Calculated properties

Compound  Case  Functional  Remark  Core-level Ti 2p3/2 binding-energy shift (relative to Ti bonded to 4 Br in gaseous TiBr4, after adding the adsorbate-free surface's work function) [eV]  Initial-state part of the Ti 2p3/2 shift (relative to Ti bonded to 4 Br in gaseous TiBr4, after adding the adsorbate-free surface's work function) [eV]  Final-state (screening) part of the Ti 2p3/2 shift (relative to Ti bonded to 4 Br in gaseous TiBr4, after adding the adsorbate-free surface's work function) [eV]
clean TiN(100) slab  Ti atom (bonded to 4 Br, and to N of the surface) of intact adsorbed TiBr4, coverage 0.86 per nm²  r²SCAN ΔSCF on r²SCAN+rVV10 geometries  not checked against measurements; less sure for a transition metal in a compound  -6.71  -3.22  -3.49